Simulation summary

We ran DFT (PBEsol) on Ti2ZrMoSi4 in C2/m and found that its N(E) within ~0.2 eV of EF is 0.560 states/eV per atom.
We ran HSE06 hybrid DFT on Pb3Sn2S5 in C2/m (shear strain of +1.12% between the [100] and [010] directions) and found that its calculated VBM–CBM gap is 0.39 eV.
When anatase-type zirconia is calculated with DFT (PBE), the mass density is 4.662 g/cm3, the average nearest-neighbor distance ⟨dNN⟩ is 2.085 angstrom, the cell parameter a is 4.034 angstrom, the cell parameter along the c axis is 10.79 angstrom and the shortest Zr nearest-neighbor distance is 2.085 angstrom. In the lab, ZrO2 (phase not stated) shows a density of 5.73 g/cm³ (298 K).
When K2Ni2Si2O7 in P-31m is calculated with PBE+U, the ΔEf is -2.35 eV per atom.